First-principles data

- CH3CH2I* → C2H5* + I* on Ru(0001) precovered with 9.8 CO/nm², slab cell with a surface area of 1.02 nm²: rev-vdW-DF2 (remark: this method missed its lab check on clean surfaces' barriers) activation energy from the adsorbed reactant 0.68 eV, reverse activation barrier from the separately adsorbed products 1.41 eV, E_TS(covered) − E_TS(clean), both relative to the gas phase 0.64 eV
- reaction Ir(EtCp)(CO)2* → Ir(EtCp)(CO)* + CO* on Ir(111) precovered with 1.9 (EtCp) per nm², slab cell with a surface area of 1.61 nm²: optB88-vdW//rev-vdW-DF2 (remark: the same calculation in rev-vdW-DF2 missed its lab check on clean surfaces' barriers; an adsorbate's ring lies on the surface, and has nearly left its metal) activation energy from the adsorbed reactant 0.32 eV
- Rh(100) surface step from RhO(acac)* to Rh(acac)* + O*, acac: acetylacetonate: optB88-vdW//rev-vdW-DF2 (remark: the same calculation in rev-vdW-DF2 missed its lab check) activation energy from the adsorbed reactant 0.60 eV
- CH3OH* → CH3O* + H* on Mo(321) precovered with 3.6 N(CH3)2/nm², slab cell with a surface area of 1.11 nm²: rev-vdW-DF2 (remark: this method missed its lab check on clean surfaces' barriers) activation energy from the adsorbed reactant 0.20 eV, reverse activation barrier from the separately adsorbed products 2.03 eV, E_TS(covered) − E_TS(clean), both relative to the gas phase 0.58 eV